[DFT (LDA)] VMo2N3 (R32): polycrystalline longitudinal sound velocity = 9.126 km s⁻¹, isotropic aggregate V_S = 5.276 km s⁻¹, Debye characteristic temperature from elastic data = 831.2 K
[r²SCAN+SOC] Mo3 N4 Ta1 (P-3m1): volume = 10.2 Å³/atom
[HSE03] Sn1 Zn2 Zr2 (Cmmm): lowest zone-centre optic mode frequency (negative when imaginary) = 89.55 cm-1
[DFT-PBEsol] sodium metaantimonite (NaSbO2) (C2/c) (remark: doubtful: it relaxed to a cell whose proportions differ from the given one's by over 8%): hole effective mass (harmonic mean over directions) = 0.876 m0, isotropic shear modulus μ (Hill approximation) = 23.55 GPa, aggregate Young's modulus Y (VRH) = 59.33 GPa, isotropic Poisson ratio (VRH) = 0.260, polycrystalline longitudinal sound velocity = 3.869 km s⁻¹
[PET-OMat-S (machine-learned potential)] Be1 Mg1 S6 Zn4 (P3m1): volume = 19.7 Å³/atom
[DFT-PBEsol] Ba1 Sc2 Se5 Zn1 (I4/mcm) (remark: without LO-TO splitting): maximum zone-center phonon frequency (no LO-TO splitting) = 280 cm-1
[rVV10] CaMgZn2Ga (I-4m2): E_f = -0.27 eV per atom
[MACE-MPA-0 (machine-learned potential)] Ag2 Au1 Ca1 Y2 (I4mm) (remark: without LO-TO splitting): maximum zone-center phonon frequency (no LO-TO splitting) = 169 cm-1